| Compound | Space group | System | Theory | Distance between Sc and its nearest neighbor O in the 0 charge state [angstrom] | off-centre displacement of the Sc atom at charge 0 [angstrom] |
|---|---|---|---|---|---|
| Dy2O3 | Ia-3, cubic | Sc-for-Dy substitution (ScDy), at the 8a Wyckoff position with 6 O nearest neighbours, average distance 2.28 Å | DD-RSH-CAM | 2.14 | 0.00 |